Calculated properties

C8H12N6NiO6 (P21/c) by r²SCAN+rVV10 → stiffness matrix element C44 9.0 GPa, stiffness matrix element C55 5.4 GPa, stiffness matrix element C66 26.6 GPa, stiffness matrix element C15 1.0 GPa, stiffness matrix element C25 12.3 GPa, stiffness matrix element C35 4.8 GPa
HfMgSc2 (P4/mmm) by r2SCAN → stiffness matrix element C11 128 GPa, stiffness matrix element C12 11.9 GPa, stiffness matrix element C13 50.9 GPa, stiffness matrix element C33 81.5 GPa, stiffness matrix element C44 67.0 GPa, stiffness matrix element C66 16.4 GPa